Relaxed structures from a DFT study of these cases:
- an O vacancy with added S near the interface of amorphous HfO2 on amorphous SiO2
- an O vacancy near the interface of amorphous HfO2 on amorphous SiO2

They can include metastable forms and reference structures, such as a clean host or a free molecule. Learned potentials proposed many of the starting structures, and made any amorphous part.

A periodic cell (Hf40O149SSi35, charge +2), relaxed in r2SCAN:
225
Lattice="11 0 0 0 11 0 0 0 24.3671" pbc="T T T"
O 7.008 3.622 0.128
Hf 8.008 7.335 0.069
Si 7.995 2.316 0.163
Hf 3.204 10.714 0.242
O 0.68 8.604 0.413
O 1.147 3.255 0.549
O 7.041 1.178 0.921
Hf 4.306 7.57 0.883
O 9.323 2.763 1.026
Hf 10.598 4.666 1.093
O 6.225 8.021 1.238
Hf 10.752 10.219 1.195
O 1.507 0.228 1.312
O 8.712 5.742 1.294
O 9.008 8.653 1.403
Hf 7.274 10.03 1.495
O 3.915 0.818 1.86
O 3.292 9.191 1.943
O 9.108 0.132 1.988
Hf 2.224 2.128 2.03
O 0.59 5.965 2.288
O 4.229 3.283 2.377
Hf 5.686 1.876 2.548
O 3.434 6.652 2.47
O 7.404 2.933 2.908
O 0.234 9.102 2.934
O 5.778 10.71 2.875
O 0.3 1.735 3.01
Hf 7.832 4.917 2.969
Hf 9.296 1.903 3.059
O 9.809 4.168 3.167
Hf 1.712 7.673 3.229
O 1.847 3.717 3.321
O 7.614 9.228 3.355
O 5.888 5.423 3.455
Hf 9.381 8.299 3.457
Hf 3.69 10.448 3.515
Hf 3.856 4.913 3.555
O 2.647 1.105 3.989
O 8.243 6.651 4.024
Hf 0.375 5.077 4.281
O 8.225 0.624 4.357
O 5.512 1.595 4.527
O 10.94 7.158 4.502
O 2.212 6.029 4.616
O 2.776 8.778 4.562
Hf 6.655 10.229 4.816
Hf 1.123 2.066 4.955
O 9.975 2.387 5.157
O 3.925 3.823 5.327
O 7.535 4.45 5.289
Hf 6.566 6.316 5.34
O 4.633 10.294 5.292
O 6.109 8.296 5.378
O 9.278 9.014 5.397
O 0.275 0.248 5.57
O 4.527 6.323 5.613
O 1.293 3.917 5.763
O 10.11 5.325 5.912
Hf 9.221 0.431 6.091
Hf 4.442 1.996 6.122
Hf 4.181 8.396 6.194
Hf 8.964 3.705 6.403
Hf 9.898 7.339 6.351
Hf 2.821 5.201 6.543
O 2.406 1.544 6.636
O 7.343 10.671 6.689
O 7.941 6.746 6.919
O 0.501 8.331 7.112
O 8.398 1.905 7.182
Hf 0.972 10.367 7.174
O 5.922 2.79 7.361
O 2.807 9.618 7.468
O 4.871 0.552 7.589
O 3.317 6.953 7.65
O 1.162 5.733 7.782
O 9.985 10.506 7.784
O 0.144 3.067 7.979
O 3.426 3.808 7.996
O 5.107 8.746 8.018
Hf 6.817 0.945 8.22
O 8.968 4.438 8.277
O 5.695 5.738 8.319
Hf 1.934 2.344 8.522
Hf 1.65 7.612 8.657
O 1.091 0.502 8.843
Hf 7.764 6.085 8.86
Hf 5.315 3.818 8.969
Hf 10.89 4.71 9.043
O 9.765 6.754 9.02
Hf 4.091 10.361 9.024
Hf 4.837 7.335 9.406
O 8.495 1.035 9.62
O 3.503 1.49 9.572
O 6.133 10.456 9.585
O 0.431 9.029 9.748
O 6.87 7.602 9.823
O 3.144 8.47 9.772
Hf 10.226 10.829 9.794
O 7.104 4.48 9.949
O 6.108 2.184 9.955
O 1.445 3.571 10.219
O 0.97 6.372 10.26
Hf 8.115 2.822 10.543
O 3.625 5.755 10.577
O 9.077 9.317 10.692
O 9.902 3.834 10.774
Hf 10.332 7.655 10.781
Hf 7.063 9.371 10.993
O 10.737 1.06 11.25
O 5.071 8.435 11.335
O 3.977 10.736 11.299
S 4.475 4.513 11.43
Hf 4.071 1.766 11.482
O 8.823 6.617 11.665
Hf 0.352 2.813 11.754
Hf 2.039 5.88 12.023
O 7.227 10.904 12.199
Si 4.168 9.432 12.265
O 7.907 2.447 12.411
O 2.312 1.887 12.459
O 0.545 7.243 12.527
O 5.445 1.741 12.855
O 7.181 8.177 12.935
O 2.737 9.053 12.912
Si 6.995 1.258 13.045
O 0.944 4.499 12.972
Si 8.292 6.967 13.135
O 3.253 6.411 13.458
O 5.156 9.756 13.528
O 0.351 2.442 13.921
Si 1.688 1.51 13.966
O 7.641 5.767 13.969
O 9.475 7.674 13.994
O 1.321 10.954 14.011
Si 0.04 7.301 14.122
Si 6.217 8.731 14.196
Si 2.006 9.522 14.307
O 9.515 4.074 14.488
O 7.415 1.02 14.581
Si 0.147 4.247 14.57
Si 4.264 6.283 14.71
O 5.439 7.418 14.683
O 4.874 4.772 14.769
O 0.308 5.909 14.828
O 0.852 8.513 14.77
O 2.782 1.901 15.043
Si 8.266 4.851 15.17
O 7.245 9.459 15.195
O 3.084 9.601 15.481
Si 7.802 10.927 15.692
O 7.101 3.903 15.774
Si 5.504 3.956 16.045
O 0.656 3.826 16.053
O 3.503 6.511 16.121
O 9.379 10.996 16.082
O 4.964 2.443 16.232
O 8.78 5.818 16.363
Si 3.464 1.931 16.521
O 0.479 1.332 16.957
Si 3.486 9.934 17.005
O 7.076 0.251 17.089
O 3.324 0.513 17.246
O 5.052 9.674 17.17
Si 0.988 2.864 17.3
Si 10.095 0.599 17.42
O 4.98 4.721 17.387
O 2.596 2.925 17.45
Si 4.251 6.166 17.524
O 5.474 7.18 17.756
Si 8.971 5.77 17.967
O 2.668 9.029 18.043
Si 6.262 10.257 18.045
O 9.234 1.738 18.2
O 10.324 6.539 18.397
O 8.886 4.254 18.474
O 10.31 10.435 18.526
O 7.12 8.98 18.551
O 0.294 3.29 18.698
O 3.182 6.446 18.7
O 7.793 6.479 18.763
Si 6.587 7.487 18.87
Si 9.727 3.029 19.051
Si 2.665 7.911 19.216
O 5.861 0.094 19.363
O 1.177 7.776 19.736
Si 10.675 7.234 19.815
Si 9.803 10.135 20.043
O 9.767 8.528 20.199
O 5.981 7.276 20.349
O 3.627 8.419 20.434
O 8.338 10.737 20.365
Si 6.875 0.382 20.588
O 9.492 2.841 20.646
O 7.021 1.973 20.78
O 10.486 6.128 21
O 10.839 10.851 21.083
Si 4.696 7.537 21.281
Si 8.178 2.761 21.585
O 3.92 6.194 21.731
O 6.181 10.766 21.907
O 7.646 4.23 21.996
Si 0.356 0.29 22.539
O 1.024 7.471 22.495
O 0.917 1.83 22.556
Si 10.652 6.539 22.562
O 5.309 8.345 22.567
O 2.514 4.066 22.766
O 5.106 4.124 22.793
Si 3.8 5.077 22.91
O 1.666 10.254 22.902
O 8.432 1.97 23.003
O 9.386 7.384 23.069
Si 6.054 9.696 23.074
Si 6.604 4.553 23.2
Si 1.545 8.634 23.445
Si 1.88 2.761 23.486
O 10.811 5.322 23.628
O 6.707 6.087 23.614
O 10.356 10.973 23.742
O 7.471 9.364 23.804
O 3.107 8.61 23.882
O 2.99 1.752 24.129
O 3.83 5.892 24.304
O 5.185 10.295 24.321

A periodic cell (Hf40O149SSi35, charge +3, net moment 1 μB), relaxed in r2SCAN:
225
Lattice="11 0 0 0 11 0 0 0 24.3671" pbc="T T T"
Si 7.985 2.331 0.145
O 6.994 3.634 0.119
Hf 7.989 7.35 0.071
Hf 3.206 10.715 0.218
O 0.691 8.605 0.445
O 1.13 3.272 0.597
O 7.034 1.195 0.906
Hf 4.298 7.581 0.876
O 9.303 2.783 1.03
Hf 10.549 4.663 1.079
O 6.21 8.041 1.246
Hf 10.74 10.217 1.211
O 1.503 0.218 1.301
O 8.692 5.748 1.311
O 9.007 8.651 1.418
Hf 7.268 10.052 1.488
O 3.904 0.83 1.855
O 3.32 9.214 1.911
O 9.079 0.13 1.994
Hf 2.181 2.08 2.038
O 0.569 5.917 2.332
O 4.129 3.306 2.384
Hf 5.64 1.905 2.524
O 3.395 6.679 2.478
O 7.367 2.937 2.905
O 5.798 10.766 2.873
O 0.243 1.667 2.997
Hf 7.808 4.91 2.975
O 0.216 9.091 2.963
Hf 9.258 1.895 3.059
O 9.77 4.158 3.192
Hf 1.678 7.663 3.257
O 7.611 9.236 3.361
O 1.742 3.628 3.517
Hf 3.861 4.954 3.54
O 5.862 5.438 3.458
Hf 9.361 8.293 3.469
Hf 3.688 10.447 3.489
O 2.54 1.017 3.917
O 8.23 6.648 4.037
Hf 0.306 5.071 4.29
O 8.218 0.627 4.386
O 5.419 1.681 4.504
O 10.904 7.136 4.534
O 2.764 8.776 4.539
O 2.183 5.998 4.65
Hf 6.652 10.235 4.806
Hf 1.089 1.967 4.955
O 9.987 2.369 5.157
O 4.654 10.295 5.24
O 3.953 3.943 5.322
O 7.547 4.446 5.278
Hf 6.564 6.338 5.343
O 6.138 8.309 5.374
O 9.304 9.013 5.434
O 4.529 6.393 5.629
O 0.304 0.171 5.663
O 1.304 3.896 5.812
O 10.136 5.296 6.017
Hf 9.241 0.353 6.096
Hf 4.502 2.159 6.168
Hf 4.181 8.469 6.17
Hf 8.937 3.659 6.428
Hf 9.876 7.319 6.41
O 2.505 1.656 6.532
Hf 2.899 5.298 6.569
O 7.335 10.657 6.7
O 7.907 6.711 6.931
O 8.473 1.838 7.193
O 0.562 8.138 7.207
Hf 0.908 10.161 7.235
O 2.86 9.828 7.32
O 6.078 2.87 7.416
O 4.94 0.662 7.543
O 3.297 7.064 7.632
O 0.167 3.124 7.731
O 9.892 10.383 7.824
O 3.508 3.755 7.906
O 1.297 5.615 7.908
O 5.129 8.831 7.961
Hf 6.863 0.931 8.203
O 8.874 4.348 8.343
Hf 1.943 2.285 8.419
O 5.637 5.776 8.352
O 0.991 0.513 8.748
Hf 7.713 6.084 8.881
O 9.714 6.725 8.942
Hf 1.688 7.46 8.868
Hf 4.074 10.447 8.945
Hf 5.316 3.842 8.974
Hf 10.84 4.682 9.02
Hf 4.833 7.449 9.363
O 3.432 1.421 9.538
O 6.124 10.51 9.599
O 8.474 1.108 9.669
O 3.129 8.707 9.651
O 0.414 8.97 9.736
O 6.884 7.651 9.79
Hf 10.183 10.836 9.808
O 5.977 2.23 10.095
O 1.392 3.476 10.057
O 6.994 4.544 10.072
O 0.739 6.243 10.341
O 3.273 6.425 10.436
Hf 8.077 2.885 10.601
O 9.033 9.336 10.688
O 9.919 3.773 10.751
Hf 10.227 7.642 10.761
Hf 7.022 9.4 11.018
S 3.714 4.298 11.063
O 10.789 1.03 11.251
O 5.06 8.432 11.311
O 3.982 10.711 11.341
Hf 4.226 1.683 11.461
Hf 0.42 2.785 11.738
O 8.767 6.588 11.671
Hf 2 6.098 12.127
O 7.248 10.906 12.237
Si 4.16 9.392 12.277
O 2.401 1.93 12.4
O 7.913 2.454 12.453
O 0.446 7.403 12.52
O 5.469 1.694 12.946
O 0.93 4.557 12.898
O 7.137 8.145 12.939
O 2.734 8.943 12.91
Si 7.029 1.251 13.108
Si 8.238 6.931 13.15
O 3.357 6.323 13.49
O 5.143 9.707 13.542
Si 1.801 1.548 13.916
O 0.444 2.461 13.87
O 1.454 10.984 13.942
O 7.619 5.709 13.971
O 9.393 7.654 14.034
Si 10.972 7.386 14.133
Si 6.218 8.71 14.233
Si 2.016 9.52 14.299
O 9.57 4.106 14.456
Si 0.198 4.307 14.516
O 7.484 1.016 14.626
O 4.961 4.725 14.819
O 0.375 5.983 14.754
Si 4.334 6.223 14.772
O 5.475 7.394 14.761
O 0.778 8.61 14.765
O 2.873 1.942 15.01
Si 8.303 4.827 15.174
O 7.264 9.454 15.194
O 3.093 9.535 15.472
Si 7.85 10.901 15.723
O 7.175 3.861 15.822
O 0.724 3.883 15.993
Si 5.577 3.917 16.11
O 9.429 10.963 16.096
O 3.519 6.431 16.15
O 5.017 2.411 16.304
O 8.83 5.819 16.34
Si 3.493 1.926 16.519
O 0.491 1.383 16.904
Si 3.492 9.914 16.992
O 7.136 0.22 17.122
O 5.068 9.712 17.148
O 3.28 0.493 17.201
Si 1.011 2.909 17.252
Si 10.137 0.622 17.413
O 2.62 2.936 17.425
O 5.054 4.713 17.437
Si 4.255 6.125 17.569
O 5.419 7.206 17.807
Si 8.979 5.79 17.953
O 2.695 8.991 18.029
Si 6.262 10.265 18.064
O 9.262 1.761 18.18
O 10.32 6.572 18.395
O 8.889 4.278 18.469
O 10.378 10.483 18.54
O 0.306 3.34 18.644
O 7.079 8.983 18.615
O 3.159 6.397 18.723
O 7.774 6.491 18.707
Si 6.564 7.479 18.897
Si 9.748 3.057 19.027
Si 2.676 7.886 19.215
O 5.856 0.137 19.358
O 1.188 7.785 19.748
Si 10.679 7.261 19.814
Si 9.823 10.17 20.038
O 9.779 8.563 20.192
O 8.353 10.776 20.326
O 5.996 7.212 20.385
O 3.657 8.406 20.414
Si 6.889 0.414 20.57
O 9.512 2.87 20.627
O 7.035 2.003 20.775
O 10.47 6.152 20.997
O 10.833 10.877 21.109
Si 4.704 7.529 21.291
Si 8.198 2.792 21.569
O 3.895 6.216 21.77
O 6.216 10.783 21.895
O 7.654 4.255 21.994
O 1.003 7.481 22.512
Si 0.339 0.305 22.567
O 0.886 1.849 22.605
Si 10.633 6.55 22.56
O 5.316 8.363 22.564
O 2.496 4.083 22.801
O 5.098 4.136 22.783
Si 3.791 5.084 22.931
O 1.653 10.265 22.926
O 8.453 2.001 22.992
O 9.371 7.391 23.081
Si 6.062 9.717 23.058
Si 6.598 4.566 23.186
Si 1.86 2.781 23.519
Si 1.534 8.639 23.458
O 10.787 5.325 23.629
O 6.694 6.098 23.621
O 7.469 9.377 23.813
O 10.339 10.968 23.768
O 3.105 8.61 23.867
O 2.966 1.77 24.16
O 3.835 5.88 24.338
O 5.184 10.326 24.297

A periodic cell (Hf40O149SSi35, charge +3, net moment 1 μB), relaxed in r2SCAN:
225
Lattice="11 0 0 0 11 0 0 0 24.3671" pbc="T T T"
Hf 7.989 7.343 0.044
Si 7.961 2.321 0.146
O 6.981 3.632 0.121
Hf 3.195 10.717 0.215
O 0.65 8.614 0.406
O 1.134 3.253 0.579
O 7.008 1.19 0.917
Hf 4.286 7.566 0.876
O 9.289 2.767 1.019
Hf 10.558 4.652 1.061
O 6.2 8.021 1.234
Hf 10.73 10.23 1.19
O 1.502 0.218 1.285
O 8.694 5.747 1.295
O 8.989 8.651 1.39
Hf 7.239 10.029 1.475
O 3.893 0.814 1.859
O 3.265 9.175 1.95
O 9.059 0.116 1.977
Hf 2.178 2.079 2.035
O 0.585 5.909 2.294
O 4.149 3.293 2.413
Hf 5.64 1.886 2.538
O 3.414 6.644 2.481
O 7.359 2.941 2.909
O 0.222 9.098 2.926
O 5.762 10.722 2.877
O 0.24 1.642 2.979
Hf 9.251 1.884 3.039
Hf 7.822 4.913 2.96
O 9.774 4.149 3.163
Hf 1.701 7.679 3.238
O 7.582 9.21 3.339
Hf 9.359 8.299 3.426
O 1.726 3.598 3.488
O 5.881 5.432 3.477
Hf 3.684 10.425 3.504
Hf 3.889 4.944 3.581
O 2.565 1.02 3.944
O 8.242 6.644 4.038
Hf 0.335 5.066 4.248
O 8.191 0.619 4.356
O 5.443 1.613 4.517
O 10.931 7.154 4.471
O 2.197 5.971 4.642
O 2.77 8.746 4.576
Hf 6.642 10.216 4.8
Hf 1.083 1.977 4.936
O 9.976 2.359 5.132
O 3.918 3.849 5.348
O 7.537 4.446 5.312
O 4.625 10.276 5.288
Hf 6.588 6.315 5.361
O 6.121 8.292 5.404
O 9.265 9.021 5.373
O 0.259 0.183 5.585
O 4.529 6.341 5.617
O 1.298 3.869 5.835
O 10.128 5.313 5.895
Hf 9.204 0.388 6.079
Hf 4.459 2.029 6.154
Hf 4.197 8.416 6.209
Hf 9.897 7.34 6.313
Hf 8.982 3.677 6.402
O 2.432 1.539 6.588
Hf 2.885 5.254 6.573
O 7.317 10.669 6.685
O 7.963 6.752 6.924
O 0.495 8.293 7.105
O 8.437 1.876 7.188
Hf 0.917 10.323 7.213
O 5.978 2.777 7.382
O 2.774 9.623 7.515
O 4.876 0.558 7.597
O 0.218 3.194 7.692
O 3.353 6.967 7.679
O 1.207 5.748 7.777
O 9.918 10.447 7.79
O 3.475 3.791 7.981
O 5.114 8.755 8.033
Hf 6.825 0.926 8.214
O 9.005 4.441 8.255
O 5.715 5.752 8.319
Hf 1.965 2.331 8.47
Hf 1.67 7.629 8.673
O 0.951 0.598 8.789
Hf 7.785 6.091 8.864
Hf 5.354 3.835 8.97
Hf 10.904 4.753 9.012
O 9.784 6.737 9.028
Hf 4.106 10.356 9.046
Hf 4.853 7.342 9.429
O 8.467 1.06 9.632
O 3.429 1.412 9.551
O 6.154 10.46 9.594
O 0.435 9.061 9.709
O 6.892 7.601 9.832
O 3.156 8.479 9.797
Hf 10.185 10.851 9.8
O 7.143 4.46 9.925
O 6.026 2.191 10.039
O 1.378 3.527 10.076
O 0.964 6.384 10.257
Hf 8.114 2.817 10.597
O 3.578 5.811 10.585
O 9.906 3.816 10.732
O 9.077 9.325 10.701
Hf 10.334 7.678 10.78
Hf 7.066 9.375 11.024
O 10.698 1.071 11.268
O 5.088 8.434 11.342
O 4.02 10.738 11.309
Hf 4.15 1.767 11.441
S 4.47 4.553 11.358
Hf 0.385 2.815 11.717
O 8.849 6.63 11.672
Hf 2.041 5.985 12.069
O 7.244 10.921 12.207
Si 4.191 9.432 12.282
O 2.354 1.932 12.402
O 7.883 2.469 12.46
O 0.536 7.328 12.522
O 5.436 1.717 12.889
O 0.952 4.538 12.892
O 7.193 8.176 12.946
O 2.754 9.045 12.907
Si 6.991 1.256 13.085
Si 8.301 6.963 13.145
O 3.305 6.418 13.474
O 5.181 9.745 13.541
Si 1.754 1.549 13.923
O 0.412 2.487 13.884
O 7.645 5.752 13.956
O 9.472 7.664 14.024
O 1.377 10.993 13.962
Si 0.043 7.339 14.132
Si 6.241 8.727 14.225
Si 2.02 9.551 14.297
O 9.548 4.1 14.445
Si 0.177 4.262 14.54
O 7.418 1.013 14.612
Si 4.303 6.277 14.737
O 5.475 7.415 14.723
O 4.911 4.768 14.782
O 0.378 5.93 14.775
O 0.844 8.565 14.764
O 2.835 1.932 15.011
Si 8.291 4.845 15.157
O 7.277 9.455 15.21
O 3.099 9.61 15.467
Si 7.83 10.922 15.718
O 7.137 3.897 15.779
O 0.665 3.848 16.032
O 9.41 0.007 16.079
Si 5.54 3.956 16.064
O 3.509 6.494 16.127
O 4.995 2.445 16.254
O 8.823 5.814 16.339
Si 3.484 1.945 16.51
O 0.497 1.354 16.947
Si 3.496 9.945 16.994
O 7.121 0.237 17.122
O 5.067 9.707 17.149
O 3.313 0.524 17.225
Si 1.001 2.888 17.285
Si 10.117 0.618 17.42
O 2.611 2.95 17.422
O 5.018 4.736 17.399
Si 4.24 6.158 17.542
O 5.422 7.213 17.797
Si 8.976 5.785 17.949
O 2.683 9.024 18.021
Si 6.263 10.262 18.059
O 9.254 1.76 18.194
O 10.313 6.579 18.384
O 8.901 4.276 18.476
O 10.319 10.455 18.529
O 7.097 8.981 18.591
O 0.311 3.315 18.685
O 3.144 6.425 18.696
O 7.766 6.478 18.708
Si 6.568 7.484 18.884
Si 9.745 3.05 19.045
Si 2.662 7.91 19.198
O 5.845 0.111 19.364
O 1.173 7.809 19.733
Si 10.673 7.262 19.805
Si 9.795 10.155 20.04
O 9.76 8.549 20.204
O 5.993 7.238 20.375
O 3.642 8.413 20.405
O 8.329 10.757 20.36
Si 6.865 0.403 20.582
O 9.496 2.857 20.641
O 7.015 1.994 20.768
O 10.483 6.141 20.98
O 10.825 10.872 21.087
Si 4.692 7.532 21.273
Si 8.175 2.777 21.571
O 3.894 6.206 21.742
O 6.175 10.791 21.91
O 7.642 4.243 21.993
Si 0.339 0.305 22.541
Si 10.645 6.537 22.543
O 1.016 7.466 22.499
O 0.898 1.845 22.576
O 5.287 8.36 22.559
O 2.493 4.078 22.785
O 5.088 4.13 22.778
Si 3.784 5.083 22.91
O 1.65 10.262 22.903
O 8.414 1.98 22.993
O 9.377 7.374 23.063
Si 6.04 9.706 23.059
Si 6.587 4.559 23.183
Si 1.523 8.64 23.442
Si 1.867 2.771 23.499
O 10.793 5.311 23.61
O 6.685 6.093 23.607
O 10.34 10.988 23.747
O 7.455 9.363 23.793
O 3.087 8.616 23.885
O 2.977 1.759 24.138
O 3.822 5.887 24.313
O 5.181 10.296 24.325

A periodic cell (Hf40O149SSi35, charge +4), relaxed in r2SCAN:
225
Lattice="11 0 0 0 11 0 0 0 24.3671" pbc="T T T"
Hf 7.977 7.351 0
Si 7.936 2.311 0.133
O 6.97 3.638 0.131
Hf 3.182 10.712 0.206
O 0.617 8.609 0.396
O 1.124 3.241 0.599
O 6.979 1.186 0.913
Hf 4.259 7.537 0.905
O 9.271 2.753 1.005
Hf 10.531 4.633 1.022
O 8.684 5.734 1.24
O 6.172 8.013 1.239
Hf 10.711 10.225 1.186
O 1.494 0.201 1.293
O 8.963 8.635 1.386
Hf 7.211 10.008 1.467
O 3.864 0.794 1.874
O 9.027 0.101 1.967
O 3.22 9.131 1.99
Hf 2.143 2.051 2.051
O 0.551 5.877 2.304
Hf 5.614 1.871 2.519
O 4.098 3.272 2.459
O 3.375 6.602 2.52
O 7.328 2.932 2.899
Hf 7.786 4.904 2.868
O 0.209 9.082 2.923
O 5.731 10.694 2.872
O 0.213 1.582 2.983
Hf 9.228 1.869 3.021
O 9.723 4.131 3.133
Hf 1.689 7.679 3.262
O 7.57 9.208 3.347
Hf 9.341 8.284 3.412
O 5.86 5.428 3.456
Hf 3.668 10.399 3.507
O 1.642 3.529 3.601
Hf 3.888 4.926 3.63
O 2.559 0.997 3.969
O 8.221 6.611 3.976
Hf 0.291 5.04 4.2
O 8.182 0.614 4.358
O 5.478 1.577 4.503
O 10.937 7.146 4.468
O 2.767 8.71 4.615
O 2.163 5.872 4.709
Hf 6.622 10.231 4.787
Hf 1.067 1.935 4.946
O 9.967 2.371 5.119
O 7.446 4.438 5.338
Hf 6.597 6.323 5.32
O 4.594 10.3 5.318
O 3.872 3.784 5.393
O 6.095 8.305 5.407
O 9.252 8.986 5.372
O 0.231 0.15 5.579
O 4.527 6.314 5.611
O 10.094 5.291 5.831
Hf 9.191 0.377 6.081
Hf 4.458 1.936 6.124
O 1.204 3.767 6.137
Hf 4.203 8.414 6.236
Hf 8.925 3.68 6.349
Hf 9.928 7.338 6.303
O 2.417 1.458 6.611
Hf 2.91 5.257 6.609
O 7.303 10.67 6.681
O 7.978 6.741 6.899
O 0.494 8.33 7.104
O 8.459 1.878 7.194
Hf 0.913 10.361 7.238
O 0.431 3.336 7.325
O 5.966 2.713 7.361
O 4.863 0.524 7.634
O 2.745 9.596 7.589
O 1.188 5.81 7.745
O 3.374 6.956 7.705
O 9.904 10.447 7.798
O 3.488 3.804 8.031
O 5.119 8.729 8.068
Hf 6.826 0.903 8.216
O 9.129 4.441 8.2
O 5.728 5.745 8.321
Hf 2.083 2.283 8.504
Hf 1.692 7.69 8.67
O 0.857 0.701 8.777
Hf 7.802 6.088 8.831
Hf 5.399 3.82 8.946
Hf 10.937 4.856 9.013
O 9.785 6.75 9.04
Hf 4.144 10.31 9.103
Hf 4.865 7.303 9.469
O 8.45 1.065 9.628
O 3.428 1.353 9.585
O 6.184 10.446 9.612
O 0.449 9.107 9.708
O 7.221 4.4 9.83
O 6.913 7.565 9.845
O 3.173 8.463 9.84
Hf 10.164 10.876 9.809
O 1.295 3.495 9.944
O 5.998 2.196 10.095
O 0.961 6.41 10.254
Hf 8.162 2.8 10.63
O 3.541 5.824 10.627
O 9.913 3.866 10.738
O 9.081 9.339 10.706
Hf 10.337 7.71 10.791
Hf 7.079 9.358 11.061
O 10.619 1.135 11.276
S 4.529 4.578 11.282
O 4.061 10.735 11.348
O 5.108 8.426 11.356
Hf 4.231 1.771 11.473
Hf 0.399 2.849 11.698
O 8.88 6.655 11.698
Hf 2.042 6.086 12.121
O 7.262 10.921 12.216
Si 4.217 9.421 12.314
O 2.383 1.976 12.363
O 7.875 2.477 12.488
O 0.52 7.408 12.529
O 0.981 4.577 12.835
O 2.772 9.02 12.917
O 5.453 1.688 12.955
O 7.207 8.17 12.971
Si 7.017 1.243 13.122
Si 8.315 6.955 13.172
O 3.37 6.397 13.483
O 5.205 9.726 13.57
O 1.425 0.022 13.91
Si 1.801 1.581 13.895
O 0.462 2.53 13.861
O 7.651 5.732 13.952
O 9.468 7.649 14.078
Si 0.046 7.374 14.154
Si 6.267 8.715 14.266
Si 2.032 9.574 14.296
O 9.584 4.127 14.416
Si 0.21 4.28 14.533
O 7.464 0.995 14.636
O 0.45 5.952 14.735
O 4.957 4.748 14.797
Si 4.347 6.253 14.762
O 5.511 7.401 14.767
O 0.838 8.611 14.772
O 2.874 1.948 14.994
Si 8.315 4.833 15.153
O 7.313 9.443 15.234
O 3.111 9.628 15.461
Si 7.872 10.906 15.747
O 7.177 3.874 15.789
O 0.677 3.87 16.029
O 9.452 -0.001 16.09
Si 5.58 3.942 16.087
O 3.522 6.462 16.132
O 5.023 2.435 16.274
O 8.854 5.804 16.327
Si 3.503 1.95 16.508
O 0.519 1.372 16.946
Si 3.511 9.953 16.992
O 5.087 9.728 17.128
O 7.167 0.222 17.151
O 3.311 0.531 17.221
Si 1.02 2.906 17.284
Si 10.148 0.627 17.43
O 2.631 2.968 17.406
O 5.057 4.738 17.413
Si 4.242 6.141 17.556
O 5.391 7.229 17.825
Si 8.981 5.79 17.942
O 2.706 9.012 18.007
Si 6.272 10.26 18.068
O 9.279 1.77 18.196
O 10.307 6.603 18.371
O 8.918 4.287 18.483
O 10.342 10.466 18.542
O 7.085 8.975 18.618
O 0.33 3.332 18.685
O 3.126 6.403 18.695
O 7.749 6.47 18.674
Si 6.559 7.475 18.895
Si 9.764 3.062 19.048
Si 2.666 7.9 19.185
O 5.84 0.115 19.365
O 1.175 7.827 19.721
Si 10.676 7.277 19.791
Si 9.794 10.162 20.043
O 9.759 8.555 20.207
O 6.001 7.208 20.391
O 3.65 8.397 20.391
O 8.328 10.766 20.361
Si 6.863 0.413 20.578
O 9.504 2.865 20.645
O 7.014 2.006 20.753
O 10.493 6.144 20.959
O 10.822 10.871 21.098
Si 4.691 7.522 21.271
Si 8.174 2.781 21.56
O 3.887 6.207 21.762
O 6.173 10.813 21.915
O 7.643 4.245 22
Si 0.336 0.305 22.546
Si 10.653 6.527 22.52
O 1.025 7.455 22.498
O 5.27 8.373 22.549
O 0.896 1.843 22.589
O 2.485 4.075 22.803
O 5.08 4.12 22.782
Si 3.779 5.077 22.918
O 1.648 10.258 22.915
O 8.391 1.975 22.985
O 9.382 7.358 23.048
Si 6.02 9.716 23.049
Si 6.577 4.558 23.179
Si 1.514 8.631 23.446
Si 1.863 2.767 23.511
O 10.797 5.294 23.585
O 6.665 6.094 23.601
O 7.434 9.361 23.788
O 10.335 10.997 23.755
O 3.073 8.605 23.915
O 2.969 1.753 24.155
O 3.816 5.867 24.333
O 5.167 10.301 24.328
